First-principles data

FeBiO₄ (Cmmm), neutral bismuth on the iron site, 24 atoms per supercell, pure elements as reference
functional: r²SCAN
formation energy E_f: 1.7 eV

NbCo4Ag (F-43m), neutral H interstitial, 24-atom cell, from the pure elements
functional: DFT-LDA
remark: doubtful: it includes the strain energy of another functional's geometry
formation energy E_f: -0.2 eV

AgCuAl4 (P3m1), neutral Al-on-Cu antisite, 24-atom cell, from the pure elements
functional: HSE
remark: doubtful: it includes the strain energy of another functional's geometry
formation energy E_f: -0.2 eV

Ti₃CoAl₈ (P2/m), neutral vacancy on the aluminum sublattice (site 3 of 5), 24 atoms per supercell, pure elements as reference
functional: r²SCAN
formation energy E_f: 2.1 eV

MnAu₅Cu (P4/mmm), neutral copper on the gold site (11-fold site), 28 atoms per supercell, pure elements as reference
functional: HSE
remark: doubtful: it includes the strain energy of another functional's geometry
formation energy E_f: 0.1 eV

FeRhS₄ (P2₁/c), neutral sulfur on the rhodium site, 24 atoms per supercell, pure elements as reference
functional: MS-PBEl
remark: doubtful: it includes the strain energy of another functional's geometry
formation energy E_f: 5.2 eV

MgY3Ir2RhZn2 (Amm2), neutral Rh-on-Y antisite (site 1 of 2), 36-atom cell, from the pure elements
functional: HSE
remark: doubtful: it includes the strain energy of another functional's geometry
formation energy E_f: 2.5 eV

Mo₃Re₂S₇Te₃ (Cm), neutral sulfur on the molybdenum site (next to 6 S), 30 atoms per supercell, pure elements as reference
functional: rVV10
formation energy E_f: 5.1 eV

Y2Cu4GaAl3 (P-4m2), neutral Ga-on-Y antisite, 30-atom cell, from the pure elements
functional: HSE
remark: doubtful: it includes the strain energy of another functional's geometry
formation energy E_f: 3.3 eV

CaCu4In8 (C2/m), neutral Cu-on-In antisite (10-fold site), 26-atom cell, from the pure elements
functional: SOGGA
remark: doubtful: it includes the strain energy of another functional's geometry
formation energy E_f: -0.2 eV

rutile-type SiO₂, neutral vacancy on the oxygen sublattice, O-rich limit, 24-atom supercell
functional: PBEsol+D3(BJ)
remark: doubtful: it includes the strain energy of another functional's geometry
formation energy E_f: 6.7 eV

ordered Sn₀.₁₂₅Ge₀.₈₇₅Se₀.₈₇₅Te₀.₁₂₅ (Pmm2), neutral vacancy on the selenium sublattice (site 3 of 5), 32 atoms per supercell, pure elements as reference
functional: DFT-LDA
remark: doubtful: it includes the strain energy of another functional's geometry
formation energy E_f: 2.4 eV

CaAu₄Al₈Si (P4mm), neutral vacancy on the gold sublattice (site 1 of 4), 28 atoms per supercell, pure elements as reference
functional: r²SCAN
formation energy E_f: 3.0 eV

TiPt5P (P4/mmm), neutral Ti vacancy, 28-atom cell, from the pure elements
functional: HSE
remark: doubtful: it includes the strain energy of another functional's geometry
formation energy E_f: 2.4 eV

Sc₂Ag₂SnS₆ (C2/m), neutral sulfur on the silver site, 33 atoms per supercell, pure elements as reference
functional: DFT-LDA
remark: doubtful: it includes the strain energy of another functional's geometry
formation energy E_f: 0.9 eV

ordered Ba₀.₇₅Sr₀.₂₅Mg₂ (R3m), neutral native magnesium interstitial, 48 atoms per supercell, pure elements as reference
functional: HSE
remark: doubtful: it includes the strain energy of another functional's geometry
formation energy E_f: 1.6 eV

ordered Sn₀.₃Si₀.₇ (Imm2), neutral vacancy on the tin sublattice (site 1 of 3), Sn-rich limit, 30-atom supercell
functional: rev-vdW-DF2
remark: doubtful: it includes the strain energy of another functional's geometry
formation energy E_f: -0.6 eV

Y₃Co₂Al₉ (Immm), neutral interstitial carbon atom, 28 atoms per supercell, pure elements as reference
functional: DFT-LDA
remark: doubtful: it includes the strain energy of another functional's geometry
formation energy E_f: -0.1 eV

NbV₂Mo (P4/mmm), neutral niobium on the molybdenum site, 32 atoms per supercell, pure elements as reference
functional: GAM
remark: doubtful: it includes the strain energy of another functional's geometry
formation energy E_f: 0.4 eV

Cu₂Sb₂Se₅, neutral vacancy on the selenium sublattice (next to 2 Cu) in a sheet, 36 atoms per supercell, pure elements as reference
functional: vdW-DF
remark: doubtful: it includes the strain energy of another functional's geometry
formation energy E_f: 0.4 eV

La₂IrAu₃Ga₄ (P4̄m2), neutral gold on the gallium site (site 2 of 3), 30 atoms per supercell, pure elements as reference
functional: PET-OMat-S (machine-learned potential)
formation energy E_f: 0.3 eV

Sc₃CoAl₅ (Amm2), neutral scandium on the aluminum site (6-fold site), 36 atoms per supercell, pure elements as reference
functional: DFT-LDA
remark: doubtful: it includes the strain energy of another functional's geometry
formation energy E_f: 0.7 eV

NbW₅Mo₂ (I4/mmm), neutral vacancy on the tungsten sublattice (next to 8 W), 32 atoms per supercell, pure elements as reference
functional: r²SCAN
remark: doubtful
formation energy E_f: 4.4 eV

LaBi₂O₄I (P4/mmm), neutral interstitial xenon atom, 32 atoms per supercell, pure elements as reference
functional: r²SCAN
formation energy E_f: 6.5 eV